Computed values

Sr4ZnCdO6 (C2/m) by HSE06 → lattice constant a 5.350 Å, lattice constant b 13.36 Å, lattice constant c 5.345 Å, density 5.494 g/cm³, mean distance to the nearest neighbour 2.202 Å, β of the conventional cell 98.93 °